{"compound": "HfZrSe4", "space_group": "#11", "system": "two-dimensional (2D) nanosheet, 1 ML", "method": "PBE+D3(BJ)", "cleaving energy [J/m2]": 0.4}
{"compound": "GeSiN2O", "space_group": "#9", "method": "PBEsol", "calculated minimum vertical band gap [eV]": 3.829}